DFT results

r2SCAN + SOC predicts that AlLi3S6Y2 in C2/m has a valence-band spin splitting of 0.00 meV, a valence-band spin-splitting constant of 0.00 eV Å, a conduction-electron spin splitting of 0.00 meV and a coefficient α of the linear-in-k spin splitting in the conduction band of 0.00 eV Å.
r2SCAN + SOC predicts that HfS3Sn in P2_1/m has a valence-band spin splitting of 0.00 meV, a valence-band spin-splitting constant of 0.00 eV Å, a conduction-electron spin splitting of 0.00 meV and a coefficient α of the linear-in-k spin splitting in the conduction band of 0.00 eV Å.
r2SCAN + SOC predicts that arsenopyrite-type AsFeSe has a valence-band spin splitting of 0.00 meV, a valence-band spin-splitting constant of 0.00 eV Å, a conduction-electron spin splitting of 0.00 meV and a coefficient α of the linear-in-k spin splitting in the conduction band of 0.00 eV Å.
r2SCAN + SOC predicts that CeCl7Tl3 in Cm has a valence-band spin splitting of 0.00 meV and a conduction-electron spin splitting of 8 meV.
r2SCAN + SOC predicts that AgCl4Li3 in Pmn2_1 has a valence-band spin splitting of 37 meV and a conduction-electron spin splitting of 0.00 meV.
r2SCAN + SOC gives NaPaSSe2 in Cmcm a valence-band spin splitting of 0.00 meV, a valence-band spin-splitting constant of 0.00 eV Å, a conduction-electron spin splitting of 0.00 meV and a coefficient α of the linear-in-k spin splitting in the conduction band of 0.00 eV Å.
r2SCAN + SOC gives F5HfRb in Cmce a valence-band spin splitting of 0.00 meV, a valence-band spin-splitting constant of 0.00 eV Å, a conduction-electron spin splitting of 0.00 meV and a coefficient α of the linear-in-k spin splitting in the conduction band of 0.00 eV Å.
r2SCAN + SOC predicts that C44H30N4 in P-1 has a valence-band spin splitting of 0.00 meV, a valence-band spin-splitting constant of 0.00 eV Å, a conduction-electron spin splitting of 0.00 meV and a coefficient α of the linear-in-k spin splitting in the conduction band of 0.00 eV Å.
r2SCAN + SOC gives beta-TeO2 in Pbca a valence-band spin splitting of 0.00 meV, a valence-band spin-splitting constant of 0.00 eV Å, a conduction-electron spin splitting of 0.00 meV and a coefficient α of the linear-in-k spin splitting in the conduction band of 0.00 eV Å.
r2SCAN + SOC gives Rb4PoS in R-3m a valence-band spin splitting of 0.00 meV, a valence-band spin-splitting constant of 0.00 eV Å, a conduction-electron spin splitting of 0.00 meV and a coefficient α of the linear-in-k spin splitting in the conduction band of 0.00 eV Å.
r2SCAN + SOC gives C10H11ClN2OS in P-1 a valence-band spin splitting of 0.00 meV, a valence-band spin-splitting constant of 0.00 eV Å, a conduction-electron spin splitting of 0.00 meV and a coefficient α of the linear-in-k spin splitting in the conduction band of 0.00 eV Å.
r2SCAN + SOC predicts that BBaCuS3 in C2/m has a valence-band spin splitting of 0.00 meV, a valence-band spin-splitting constant of 0.00 eV Å, a conduction-electron spin splitting of 0.00 meV and a coefficient α of the linear-in-k spin splitting in the conduction band of 0.00 eV Å.